Computed values

Within Stillinger-Weber (force field), Hg₄ZnSe₂Te₃ (R3m, #160) (-1% (11-20) biaxial strain) is found to have a strain energy E_s of 1.381 meV/atom and an average in-plane stress (σ_xx + σ_yy)/2 (tensile > 0) of -0.744 GPa.